According to HSE06, a chromium dopant on an aluminum site in wurtzite aluminum nitride (charge -1, spin 2, about C3v symmetry, nucleus: Al with 4 N at 1.85 to 1.91 Å, 3.08 Å from the atom with the most spin, mean of 3 alike) (remark: the isotropic part lacks core polarization) has a principal ²⁷Al hyperfine value (smallest in size) of 1.52 MHz, a principal ²⁷Al hyperfine value (middle in size) of 1.59 MHz and a principal ²⁷Al hyperfine value (largest in size) of 3.57 MHz.